| Formula | System | Theory | Remark | Isotropic hf interaction constant a of ⁶⁹Ga [MHz] | Axial hyperfine coupling constant b of ⁶⁹Ga (with A∥ = a + 2b) [MHz] |
|---|---|---|---|---|---|
| wurtzite gallium mononitride | Ir substitutional on Ga (Ir_{Ga}), charge 0, spin 1, about Cs symmetry, nucleus: Ga with 4 N at 1.91 to 1.95 Å, 3.25 Å from the atom with the most spin, mean of 2 alike | r2SCAN on HSE06 geometries | the isotropic part lacks core polarization; in a test radical the isotropic part was over 25% off the all-electron value | 18.8 | 1.60 |